DFT results

According to r²SCAN, GaN (P63mc) with Y on 1.39% of the Ga sites (6.1×10²⁰ cm⁻³) (periodic array of neutral dopants, at the undoped r2SCAN lattice, site symmetry 3m) (remark: not checked against measurements) has an avg. NN bond length at the Y atom of 2.180 angstrom, a minimum nearest-neighbor bond length d_min of Y of 2.174 angstrom, a maximum nearest-neighbour distance of Y of 2.198 angstrom, a displacement of the Y atom from its ideal lattice site of 0.06 angstrom and a mean bond distance between the atom to be replaced and its first neighbours in the perfect host crystal of 1.948 angstrom.